{"compound": "cadmium indate", "space_group": "I41/amd, No. 141", "method": "vdW-DF-cx", "calculated maximum gap around the Fermi energy [eV]": 0.980, "calculated HOMO-LUMO energy gap ΔEHL [eV]": 0.980}